B3LYP-D4/C-PCM with no outer waters gives the [Hf(C6H12NO3)(OH)(H2O)2] species in an aqueous medium (capped octahedral, singlet, ligand bound by 3 alcohol O and 1 amine N; ligand, in any protonation state: triethanolamine) a shortest bond length from Hf to the ligand's alcohol O of 2.039 Å, a longest bond length from Hf to the ligand's alcohol O of 2.077 Å, a hafnium–amine nitrogen bond length of 2.509 angstrom, a Hf–O distance to the hydroxido ligand of 2.101 angstrom, a shortest Hf–O(water) distance of 2.384 angstrom and a max. hafnium–water bond length r(Hf–Ow) of 2.403 angstrom.